WCl₅ adsorbed at the a-Si₃N₄ surface with 4.3 nm⁻² NH₂ and 4.3 nm⁻² NH, molecular adsorption, coverage 0.86 nm⁻² by r²SCAN+rVV10 (remark: one small patch, and a learned potential made the glass; the surface is metastable, as it has a lower form; a bond of the surface opens) → shortest W_ads–N_surf bond distance 1.96 Å, N-H(surf)···Cl hydrogen bond length (shortest, H···Cl) 2.11 Å, maximum adsorption-induced W–Cl bond length change 0.192 Å